DFT results

With PBE0-D3(BJ)//ωB97X-D3(BJ), we obtain for gaseous Rh(EtCp) (name: (ethylcyclopentadienyl)rhodium) (remark: not checked against measurements) a first vertical ionization energy of 6.44 eV, an IE_ad of 6.24 eV, a VEA of 0.59 eV, an adiabatic electron affinity of 0.63 eV and a vertical photodetachment energy of the anion of 0.68 eV. Calculations on gaseous Ir(acac)(CO) (name: (acetylacetonato)(carbonyl)iridium) with ωB97M-V//ωB97X-D3(BJ) (remark: not checked against measurements) yield a first vertical ionization energy of 7.51 eV, an IE_ad of 7.34 eV, a VEA of 0.97 eV, an adiabatic electron affinity of 1.57 eV and a vertical photodetachment energy of the anion of 2.17 eV.